Simulation summary

compound, symmetry, system, functional, walk-off angle along the optimal phase-matching direction at 10600 nm [degrees], Δn at 10600 nm, short-wavelength phase-matching limit of the SHG output [nm]
ZnIn2Te4, I-4, wavelength: 10600, "crystal optics for second-harmonic generation (r2SCAN's bands, shifted to HSE06's gap)", 0.1, 0.014, 2891